Computed values

- Mg5YPt (space group Cmcm), Cu substituting for Mg (10-fold site), 1 in 30: DFT-LDA (remark: doubtful: it includes the strain energy of another functional's geometry) ΔE_sub 0.48 eV
- BaLaTe2 (space group P4/mmm, tetragonal), S_Te (next to 4 Ba and 2 La), on 1 of 16 sublattice sites: PET-MAD-S 1.6 (machine-learned potential) ΔE_sub -0.69 eV
- ilmenite CdSnO3 (space group R-3), Sc substituting for Sn, 1 in 8: r²SCAN+D3(BJ)-ATM (remark: doubtful: it includes the strain energy of another functional's geometry) ΔE_sub -2.46 eV
- AlB2-type MgB2, Br_B, on 1 of 48 sublattice sites: DFT (PBEsol) ΔE_sub 2.87 eV
- Ba3Pd2Zn4 (space group C2/m, monoclinic), Mg_Zn (next to 1 Pd and 2 Zn), on 1 of 12 sublattice sites: DFT (PBEsol) ΔE_sub 0.35 eV
- MoIr2Rh (space group Cmcm, orthorhombic), Ni_Rh, on 1 of 8 sublattice sites: TM (remark: doubtful: it includes the strain energy of another functional's geometry) ΔE_sub 0.52 eV
- Ba4BiSe2 (space group I4_1/amd, tetragonal), La_Ba, on 1 of 16 sublattice sites: r²SCAN+D3(BJ)-ATM ΔE_sub 0.79 eV
- YFe2GeP (space group I4mm, tetragonal), S_P, on 1 of 5 sublattice sites: HSE06 hybrid DFT ΔE_sub 0.47 eV
- ordered In0.25Ga0.75Se (space group Pmm2, orthorhombic), P_Se (site 2 of 4), on 1 of 16 sublattice sites: PET-OMat-S+D3(BJ) (machine-learned potential) ΔE_sub 1.37 eV
- SrPtCu4 (space group P-6m2, hexagonal), Na_Sr, on 1 of 6 sublattice sites: r2SCAN meta-GGA ΔE_sub 1.17 eV
- Ca2Nb2O7 (space group Fd-3m, cubic), Te_Ca, on 1 of 8 sublattice sites: DFT (PBEsol) ΔE_sub 6.71 eV
- ZrTa4 (space group I4/m, tetragonal), Sc_Ta, on 1 of 20 sublattice sites: r2SCAN meta-GGA ΔE_sub 0.51 eV
- NaYP2O7 (space group P2_1, monoclinic), Si_P (site 1 of 2), on 1 of 8 sublattice sites: DFT (PBEsol) ΔE_sub 1.54 eV
- CsAg2Br3 (space group Cmcm, orthorhombic), S_Br (4-fold site), on 1 of 12 sublattice sites: MACE-MPA-0 (machine-learned potential) ΔE_sub 1.37 eV
- Rh, Sn_Rh, on 1 of 27 sublattice sites: LAK (remark: doubtful: it includes the strain energy of another functional's geometry) ΔE_sub -0.62 eV
- L12 Pt3Al, Pb_Al, on 1 of 8 sublattice sites: r2SCAN meta-GGA ΔE_sub 2.55 eV
- In2Al3P5 (space group Cm), Zn substituting for Al (site 2 of 3), 1 in 9: DFT (PBEsol) ΔE_sub 1.40 eV
- ZrPdAs (space group P31m, trigonal), Ti_Zr, on 1 of 9 sublattice sites: r²SCAN+SOC (remark: doubtful: it includes the strain energy of another functional's geometry) ΔE_sub 0.68 eV
- ordered Sn0.3Ge0.6Si0.1 (space group Cm, monoclinic), Sb_Ge (site 2 of 6), on 1 of 18 sublattice sites: HSE06 hybrid DFT ΔE_sub 0.81 eV
- ordered Sn0.25Si0.25Ge0.5 (space group Amm2, orthorhombic), Co_Si, on 1 of 8 sublattice sites: r2SCAN meta-GGA ΔE_sub 1.53 eV
- Pd6Cu2B (space group Fm-3m, cubic), Ag_Pd, on 1 of 24 sublattice sites: MACE-MPA-0 (machine-learned potential) ΔE_sub 0.51 eV
- Nb3Ni5Sb5 (space group C2, monoclinic), Mo_Nb (site 1 of 2), on 1 of 6 sublattice sites: MACE-MPA-0 (machine-learned potential) ΔE_sub 1.23 eV
- wurtz-kesterite Li2CoSnS4, Na_Li (site 2 of 2), on 1 of 8 sublattice sites: PET-OMat-S (machine-learned potential) ΔE_sub 0.45 eV
- CsCOF3 (space group P2_1/c, monoclinic), N_O, on 1 of 4 sublattice sites: HSE06 hybrid DFT ΔE_sub 5.27 eV